First-principles data

* SrHfTeO6(2-1-12) surface [P312, trigonal]: r²SCAN surface energy σ 1.04 J/m^2